Simulation summary

Q: What does harmonic transition-state theory on rev-vdW-DF2 give for the reaction Ru(C2H5)Cp(CO)2* → Ru(C2H4)Cp(CO)2* + H* on Ru(0001) precovered with 7.5 H per nm² (lateral cell area: 1.59 nm²) (remark: this method missed its lab check on clean surfaces' barriers; may be too fast, as any rise to the separated fragments isn't counted)?
A: The log10 of the forward rate constant in s⁻¹ at 200 °C is 7.0, the log10 of the forward rate constant in s⁻¹ at 300 °C is 8.0, the log10 of the forward rate constant in s⁻¹ at 400 °C is 8.8 and the log10 of the reactive sticking probability at 300 °C, assuming no blocking by the layer is 0.0.

Task: estimate the harmonic transition-state theory on r²SCAN+rVV10//rev-vdW-DF2 result for the elementary step MoO₂Cl₂(ads) + H(ads) → MoO₂Cl(ads) + HCl(ads) on the Si-terminated (110) surface of Mo₃Si (remark: the same calculation in rev-vdW-DF2 missed its lab check on barriers).
Answer: log10(kf/s⁻¹) at 200 °C, per site at unit coverages 2.0, log10(kf/s⁻¹) at 300 °C, per site at unit coverages 4.1, log10(kf/s⁻¹) at 400 °C, per site at unit coverages 5.6 and base-10 logarithm of the per-site reverse rate constant in s⁻¹ at 300 °C and unit coverages 8.7

Q: What does harmonic transition-state theory on rev-vdW-DF2 give for HBr* dissociation to Br* and H* on the Mo(110) surface (remark: this method missed its lab check on barriers; the saddle is mainly another motion than the bond's breaking)?
A: The log10 of the forward rate constant in s⁻¹ at 200 °C is 12.6, the log10 of the forward rate constant in s⁻¹ at 300 °C is 12.8, the log10 of the forward rate constant in s⁻¹ at 400 °C is 12.9, the base-10 logarithm of the per-site reverse rate constant in s⁻¹ at 300 °C and unit coverages is -8.8 and the log10 of the reactive sticking coefficient at 300 °C is 0.0.

Task: estimate the harmonic transition-state theory on r²SCAN+rVV10//rev-vdW-DF2 result for the reaction H2* + Br* → HBr* + H* on Si-terminated hexagonal MoSi2(10-11) (remark: the same calculation in rev-vdW-DF2 missed its lab check on barriers; the surface itself rearranges; DFT didn't follow the whole path).
Answer: log10(kf/s⁻¹) at 200 °C, per site at unit coverages -2.7, log10(kf/s⁻¹) at 300 °C, per site at unit coverages -0.6 and log10(kf/s⁻¹) at 400 °C, per site at unit coverages 1.0

Q: What does harmonic transition-state theory on r²SCAN+rVV10//rev-vdW-DF2 give for the carbon-depositing step CNH* → NH* + C* on aluminum-terminated RuAl(100) (remark: the same calculation in rev-vdW-DF2 missed its lab check on barriers)?
A: The log10 of the forward rate constant in s⁻¹ at 200 °C is 0.3, the log10 of the forward rate constant in s⁻¹ at 300 °C is 2.6, the log10 of the forward rate constant in s⁻¹ at 400 °C is 4.2 and the base-10 logarithm of the per-site reverse rate constant in s⁻¹ at 300 °C and unit coverages is 4.3.

Task: estimate the harmonic transition-state theory on optB88-vdW//rev-vdW-DF2 result for the dissociation step Co(CO)₄(a) → Co(CO)₃(a) + CO(a) on the Si-terminated CoSi₂(111) slab with extra Si preadsorbed at an areal density of 16.1 nm⁻² (lateral cell area: 1.12 nm²) (remark: the same calculation in rev-vdW-DF2 missed its lab check on clean surfaces' barriers; the barrier may be too high, as the path starts above the reactants' lowest state).
Answer: log10 of the forward rate constant in s⁻¹ at 200 °C 5.1, log10 of the forward rate constant in s⁻¹ at 300 °C 6.5, log10 of the forward rate constant in s⁻¹ at 400 °C 7.5, base-10 logarithm of the per-site reverse rate constant in s⁻¹ at 300 °C and unit coverages 13.1 and log10 of the reactive sticking coefficient at 300 °C 0.0

Task: estimate the harmonic transition-state theory on RPBE//rev-vdW-DF2 result for the reaction CNC(CH3)NC* + O* → CNC(CH2)NC* + OH* on Rh(111).
Answer: log10(kf/s⁻¹) at 200 °C, per site at unit coverages -6.3, log10(kf/s⁻¹) at 300 °C, per site at unit coverages -3.0, log10(kf/s⁻¹) at 400 °C, per site at unit coverages -0.7 and base-10 logarithm of the per-site reverse rate constant in s⁻¹ at 300 °C and unit coverages 6.8

Q: What does harmonic transition-state theory on r²SCAN+rVV10//rev-vdW-DF2 give for the reaction Si(CH3)3(N(C(CH3)(NCH3))(CH3))* → Si(CH3)2(N(C(CH3)(NCH3))(CH3))* + CH3* on Ir(111) (remark: the same calculation in rev-vdW-DF2 missed its lab check on barriers)?
A: The log10 of the forward rate constant in s⁻¹ at 200 °C is 5.9, the log10 of the forward rate constant in s⁻¹ at 300 °C is 6.9, the log10 of the forward rate constant in s⁻¹ at 400 °C is 7.7, the base-10 logarithm of the per-site reverse rate constant in s⁻¹ at 300 °C and unit coverages is -4.8 and the log10 of the reactive sticking coefficient at 300 °C is 0.0.

Task: estimate the harmonic transition-state theory on optB88-vdW//rev-vdW-DF2 result for the Al(CH₃)₂ + TaCl₅ → Al(CH₃)₂Cl + TaCl₄ reaction with all species adsorbed on Al-terminated Al₃Ta(110) (remark: the same calculation in rev-vdW-DF2 missed its lab check on barriers).
Answer: log10(kf/s⁻¹) at 200 °C, per site at unit coverages 12.1, log10(kf/s⁻¹) at 300 °C, per site at unit coverages 12.1 and log10(kf/s⁻¹) at 400 °C, per site at unit coverages 12.1

Q: What does harmonic transition-state theory on RPBE//rev-vdW-DF2 give for the reaction C2H5* → CH3CH* + H* on N-terminated ε-TaN(10-11)?
A: The log10 of the forward rate constant in s⁻¹ at 200 °C is 7.2, the log10 of the forward rate constant in s⁻¹ at 300 °C is 8.3, the log10 of the forward rate constant in s⁻¹ at 400 °C is 9.1 and the base-10 logarithm of the per-site reverse rate constant in s⁻¹ at 300 °C and unit coverages is 2.8.

Q: What does harmonic transition-state theory on RPBE//rev-vdW-DF2 give for CH₃F(ads) → CH₃(ads) + F(ads) on IrAl(110) with mixed Al/Ir termination?
A: The log10 of the forward rate constant in s⁻¹ at 200 °C is 3.5, the log10 of the forward rate constant in s⁻¹ at 300 °C is 5.2, the log10 of the forward rate constant in s⁻¹ at 400 °C is 6.4, the base-10 logarithm of the per-site reverse rate constant in s⁻¹ at 300 °C and unit coverages is -3.6 and the log10 of the reactive sticking coefficient at 300 °C is -10.9.

Q: What does harmonic transition-state theory on optB88-vdW//rev-vdW-DF2 give for the surface reaction Si(CH₃)₂(CHCH₂)_ads → Si(CH₃)(CHCH₂)_ads + CH₃_ads over Cu(111) (remark: the same calculation in rev-vdW-DF2 missed its lab check on barriers)?
A: The log10 of the forward rate constant in s⁻¹ at 200 °C is -1.8, the log10 of the forward rate constant in s⁻¹ at 300 °C is 0.8, the log10 of the forward rate constant in s⁻¹ at 400 °C is 2.7 and the base-10 logarithm of the per-site reverse rate constant in s⁻¹ at 300 °C and unit coverages is 9.3.